{"compound": "MoCu intermetallic", "space_group": "Pmma, orthorhombic", "method": "optB86b-vdW", "density of states within about 0.2 eV of the Fermi level [states/eV per atom]": 0.745, "mean Fermi velocity [10⁵ m/s]": 3.776}
{"compound": "Y3ScGeBiSe2", "space_group": "Pm", "system": "on the lattice of Y3ScGeBiTe2", "method": "MS-PBEl", "density of states within about 0.2 eV of the Fermi level [states/eV per atom]": 0.320}
{"compound": "Ti4AuTl3", "space_group": "P4/mmm", "method": "SCAN+rVV10", "density of states within about 0.2 eV of the Fermi level [states/eV per atom]": 0.818}
{"compound": "MnAu₂ intermetallic", "space_group": "C2/m, monoclinic", "system": "lattice fixed to that of MnPd₂", "method": "optPBE-vdW", "density of states within about 0.2 eV of the Fermi level [states/eV per atom]": 0.513, "largest spin moment on one atom [μB]": 3.674, "experiment": "unstrained MnAu2 (tetragonal, I4/mmm): ordered moment 3.04 μB (for Mn, 290 K)"}